Computed values

Compound & Space group & Method & Calculated energy gap [eV] \\
\hline
orthorhombic Ca$_{2}$BiI & Imma & DFT (PBEsol) & 0.20 \\
orthorhombic Si$_{2}$CGe & Pmc2$_{1}$ & SCAN & 0.00 \\